## CoFe in R-3m
DFT (PBE) results
remark: doubtful: it includes the strain energy of another functional's geometry
relative energy vs. the Cmmm polymorph: 76.44 meV per atom

## Mg3ZnO4 in #166
MACE-MPA-0 (machine-learned potential) results
relative energy vs. the Cmmm polymorph: 4.54 meV per atom

## niobium pentoxide in #139
DFT (PBEsol) results
relative energy vs. the Cmmm polymorph: 121.2 meV per atom

## AuIn in #166
DFT (PBE) results
remark: doubtful: it includes the strain energy of another functional's geometry
relative energy vs. the Cmmm polymorph: -41.74 meV per atom

## bismuth tantalate in #141
DFT (PBE) results
relative energy vs. the Cmmm polymorph: -21.26 meV per atom

## BiTaSe4 in #88
PET-MAD-S 1.6 (machine-learned potential) results
relative energy vs. the Cmmm polymorph: -15.06 meV per atom

## MnFe3 in #123
DFT (PBE) results
remark: doubtful: it includes the strain energy of another functional's geometry
relative energy vs. the Cmmm polymorph: 4.35 meV per atom

## VW in #221
PET-OMat-S (machine-learned potential) results
relative energy vs. the Cmmm polymorph: -7.03 meV per atom

## L1₁-ordered PtCu
MACE-MPA-0 (machine-learned potential) results
relative energy vs. the Cmmm polymorph: -70.25 meV per atom